mTASK run on LiBaCa3B3N6 (R-3m) finished: effective mass of electrons = 0.71 m₀
LAK run on MgIn2SiN4 (I-42m), +2.4% biaxial strain in the (001) plane finished: effective mass of electrons = 0.22 m₀
PBEsol run on MgAs2O6 (P-31m) finished: effective mass of electrons = 0.35 m₀
WC run on Cs2H2SSe (P-1) finished: effective mass of electrons = 0.36 m₀